Simulation summary

- BaCaAu2AsP [C2/m]: vdW-DF-C09 (remark: doubtful: it includes the strain energy of another functional's geometry) E_mix (ref. BaCaAu2As2 and BaCaAu2P2, both P-3m1) -0.335 meV/atom